Calculated properties

With r²SCAN, we obtain for LaNi4Cu (F-43m) a lowest ω_opt(Γ) (< 0 if imaginary) of 84.19 1/cm. With r2SCAN+D3(BJ), we obtain for Ga1 In3 S2 Se2 (R3m) (remark: without LO-TO splitting) a highest optical phonon frequency at Γ of 292 1/cm.